* Ba2InGaSe5 [Cmc21]: r2SCAN+rVV10 root-mean-square displacement of barium atoms along a at 298 K 0.094 Å, root-mean-square displacement of barium atoms along b at 298 K 0.126 Å, square root of the c-axis mean-square displacement (MSD) of Ba at 298 K 0.120 Å, root-mean-square displacement of indium atoms along a at 298 K 0.100 Å, root-mean-square displacement of indium atoms along b at 298 K 0.156 Å, square root of the c-axis mean-square displacement (MSD) of In at 298 K 0.119 Å
* BiMgIO6 [#149]: r2SCAN meta-GGA per-axis rms displacement of Bi atoms from equilibrium at 0 K 0.032 Å, per-axis rms displacement of Mg atoms from equilibrium at 0 K 0.050 Å, per-axis rms displacement of I atoms from equilibrium at 0 K 0.029 Å, per-axis rms displacement of O atoms from equilibrium at 0 K 0.057 Å
* Ag3Ni3PdO8 [#12]: r2SCAN+U E_hull 36 meV atom⁻¹
* La2Ni4PtGe3 [#115]: r2SCAN meta-GGA Vzz(Pt) 7.27 ×10²¹ V/m², (Vxx − Vyy)/Vzz at the Pt site 0.00
* Rb3KAu2Bi2 [#6], 197Au Mössbauer resonance: r2SCAN+rVV10 Au quadrupole splitting -4.70 mm/s, Vzz(Au) -44.3 ×10²¹ V/m², (Vxx − Vyy)/Vzz at the Au site 0.08
* Cr2RuRh [#8]: r2SCAN with spin–orbit coupling orbital magnetic moment of ruthenium with spins along [−0.81 0 1] 0.012 μ_B, orbital magnetic moment of rhodium with spins along [−0.81 0 1] -0.005 μ_B
* BaY2Rh9 [R-3m]: r2SCAN meta-GGA E_hull 27 meV atom⁻¹
* MgAu2Zn5 [#71]: r2SCAN meta-GGA magnitude of e²qQ/h at the Au site 133 MHz, highest zero-field quadrupole resonance frequency of the Au nuclei 67.9 MHz
* La3Ge2 [#127]: r2SCAN meta-GGA magnetic moment 0.16 Bohr magnetons per atom
* Sr6TiO8 [#225], p-type conduction: HSE06 with spin–orbit coupling peak τ-scaled power factor σS²/τ at 300 K 40 ×10¹⁰ W/(m K² s), peak τ-scaled power factor σS²/τ at 600 K 53 ×10¹⁰ W/(m K² s), peak τ-scaled power factor σS²/τ at 900 K 53 ×10¹⁰ W/(m K² s)
* CaLaBi [#139]: r2SCAN+rVV10 (Vxx − Vyy)/Vzz at the La site 0.00
* alpha-quartz silicon(IV) oxide, Al-Al pair (Al(Si)–Al(Si)): HSE06 hybrid DFT pairing energy (neutral pair from neutral constituents, positive if bound) 0.50 eV